Calculated properties

hydroxylated α-Al2O3(0001), with 15.3 bridging OH per nm², reaction O-H* + Cu(hfac)2 → O-Cu(hfac)* + Hhfac (first ligand exchange), 1.37 nm² cell / r2SCAN+rVV10 / Cu-O bond length of the newly formed bond in the product 1.87 Å